Computed values

| Formula | Functional | Remark | Result |
|---|---|---|---|
| Zn0.1875Cd0.8125S/Al0.4375Ga0.5625P0.875Sb0.125 on Ge(110) | HSE06 + spin-orbit coupling | - | ΔEv (Zn0.1875Cd0.8125S relative to Al0.4375Ga0.5625P0.875Sb0.125) -1.179 eV; calculated band gap Eg of Zn0.1875Cd0.8125S 2.228 eV; calculated band gap Eg of Al0.4375Ga0.5625P0.875Sb0.125 1.717 eV |
| CaHfO3/K0.5Ag0.5TaO3 on CaHfO3(001) | a dielectric-dependent hybrid + spin-orbit coupling | - | ΔEv (CaHfO3 relative to K0.5Ag0.5TaO3) -0.556 eV; calculated band gap Eg of CaHfO3 6.698 eV; calculated band gap Eg of K0.5Ag0.5TaO3 3.577 eV |
| AlxGa1−xN (x = 0.4375)/AlxGa1−xN (x = 0.75) heterostructure on a (0001) AlN substrate | HSE06 + spin-orbit coupling | this method failed a lab check: barrier for holes | ΔEv (Al0.4375Ga0.5625N relative to Al0.75Ga0.25N) 0.350 eV |
| AlN/AlxGa1−xN (x = 0.875) heterostructure on a (0001) AlN substrate | HSE06 + spin-orbit coupling | this method failed a lab check: barrier for holes | ΔEv (AlN relative to Al0.875Ga0.125N) -0.052 eV |
| β-Al0.5In0.25Ga1.25O3/β-(AlxGa1−x)2O3 (x = 0.375) heterostructure on a (010) β-Al0.25Ga1.75O3 substrate | a dielectric-dependent hybrid + spin-orbit coupling | this method failed a lab check: barrier for holes | ΔEv (β-Al0.5In0.25Ga1.25O3 relative to β-Al0.75Ga1.25O3) 0.095 eV |
| KTaO3/AgNbO3 heterostructure on a (001) AgNbO3 substrate | a dielectric-dependent hybrid + spin-orbit coupling | - | ΔEv (KTaO3 relative to AgNbO3) -0.993 eV; calculated band gap Eg of KTaO3 3.830 eV; calculated band gap Eg of AgNbO3 2.263 eV |
| SrxCa1−xHfO3 (x = 0.5)/KNbO3 heterostructure on a (001) AgTa0.25Nb0.75O3 substrate | a dielectric-dependent hybrid + spin-orbit coupling | - | ΔEv (Sr0.5Ca0.5HfO3 relative to KNbO3) -0.264 eV; calculated band gap Eg of Sr0.5Ca0.5HfO3 6.305 eV; calculated band gap Eg of KNbO3 2.962 eV |
| LaScO3/KTaxSb1−xO3 (x = 0.75) heterostructure on a (001) SrHfO3 substrate | a dielectric-dependent hybrid + spin-orbit coupling | - | ΔEv (LaScO3 relative to KTa0.75Sb0.25O3) 0.155 eV; calculated band gap Eg of LaScO3 6.132 eV; calculated band gap Eg of KTa0.75Sb0.25O3 3.881 eV |
| PbHfxGe1−xO3 (x = 0.5)/BaHfxTi1−xO3 (x = 0.5) heterostructure on a (001) NdScO3 substrate | a dielectric-dependent hybrid + spin-orbit coupling | - | ΔEv (PbHf0.5Ge0.5O3 relative to BaHf0.5Ti0.5O3) 0.824 eV; calculated band gap Eg of PbHf0.5Ge0.5O3 3.257 eV; calculated band gap Eg of BaHf0.5Ti0.5O3 4.248 eV |
| InxAl1−xN (x = 0.0625)/AlxGa1−xN (x = 0.75) heterostructure on a (0001) In0.0625Al0.9375N substrate | HSE06 + spin-orbit coupling | this method failed a lab check: barrier for holes | ΔEv (In0.0625Al0.9375N relative to Al0.75Ga0.25N) -0.053 eV |
| Si1−xGex (x = 0.875)/GaP1−xSbx (x = 0.125) heterostructure on a (110) Si0.125Ge0.875 substrate | HSE06 + spin-orbit coupling | - | ΔEv (Si0.125Ge0.875 relative to GaP0.875Sb0.125) 0.582 eV; calculated band gap Eg of Si0.125Ge0.875 0.855 eV; calculated band gap Eg of GaP0.875Sb0.125 1.648 eV |
| BaZrxTi1−xO3 (x = 0.25)/YScxLu1−xO3 (x = 0.5) heterostructure on a (001) BaZr0.25Ti0.75O3 substrate | a dielectric-dependent hybrid + spin-orbit coupling | - | ΔEv (BaZr0.25Ti0.75O3 relative to YSc0.5Lu0.5O3) -0.380 eV; calculated band gap Eg of BaZr0.25Ti0.75O3 3.402 eV; calculated band gap Eg of YSc0.5Lu0.5O3 6.644 eV |